formula  symmetry  system  functional  result
TiFe2AlO6  P4/mmm  -  r²SCAN  density 4.604 g/cm³; mean distance to the nearest neighbour 2.005 Å; lattice constant a 5.232 Å; lattice constant c 3.723 Å; mean distance from the Ti site to its 12 nearest neighbours 2.614 Å
Pt7Ge  #225  -2% uniaxial strain along [110]  r²SCAN  density 19.60 g/cm³; mean distance to the nearest neighbour 2.731 Å; shortest distance from Ge to its first shell of neighbours 2.731 Å; longest distance from Ge to its first shell of neighbours 2.813 Å; mean transverse strain 0.800 %
WPt5  #123  -  PBEsol  density 21.27 g/cm³; mean distance to the nearest neighbour 2.739 Å; lattice constant a 2.750 Å; lattice constant c 11.96 Å; mean distance from the W site to its 12 nearest neighbours 2.735 Å
Ca4RhSn3  #25  -  r²SCAN  density 4.463 g/cm³; mean distance to the nearest neighbour 2.955 Å; lattice constant a 4.398 Å; lattice constant b 4.690 Å; lattice constant c 11.18 Å; mean distance from the Sn site to its 2 nearest neighbours 2.799 Å
IrCu6  #166  -  r²SCAN  density 11.27 g/cm³; mean distance to the nearest neighbour 2.526 Å; lattice constant a 2.597 Å; lattice constant c 43.41 Å; mean distance from the Cu site to its 12 nearest neighbours 2.568 Å
W2VSnS8  #44  -  rev-vdW-DF2  density 5.800 g/cm³; mean distance to the nearest neighbour 2.423 Å; lattice constant a 3.262 Å; lattice constant b 24.36 Å; lattice constant c 5.721 Å; mean distance from the Sn site to its 6 nearest neighbours 2.554 Å
CoAgCuAl5  #156  -  r²SCAN  density 5.127 g/cm³; mean distance to the nearest neighbour 2.417 Å; lattice constant a 4.184 Å; lattice constant c 7.802 Å; mean distance from the Co site to its 11 nearest neighbours 2.579 Å
MgRh6Cu  #12  -  PBEsol  density 10.76 g/cm³; mean distance to the nearest neighbour 2.651 Å; lattice constant a 8.497 Å; lattice constant b 3.780 Å; lattice constant c 7.572 Å; β of the conventional cell 116.5 °